the BeCu/GaN(10-10) interface was studied in r2SCAN, where its γ_int equals 0.45 J/m².